DFT results

Task: estimate the HSE06 result for the (0001) surface of beta-Si3N4 (space group P63/m) (5.9 Å film).
Answer: ionization energy 7.0 eV

Q: What does PBE+D3(BJ) give for a monoclinic Ga6P3Sb2As(100) slab (space group C2, #5) (18.4 Å film)?
A: The ionization energy is 4.7 eV.

Task: estimate the rSCAN result for a two-dimensional (2D) nanosheet of hexagonal BN (space group P-6m2, #187) (4 layers) (remark: doubtful).
Answer: ionization energy 6.1 eV

Task: estimate the r2SCAN result for a two-dimensional (2D) nanosheet of ordered AlTe0.5Se0.125S0.375 (remark: doubtful).
Answer: ionization energy 5.3 eV